Within rVV10, C10H10F6ClN2P (space group C2/m) (+1.5% shear strain between [100] and [010]) (remark: doubtful) is found to have an average electron effective mass of 3.73 m_0. Within HSE06, Lu<sub>3</sub>Ni<sub>2</sub>Pd (space group P4/mmm) is found to have a near-Fermi-level density of states (DOS, window half-width ≈ 0.2 eV) of 0.472 states/eV per atom.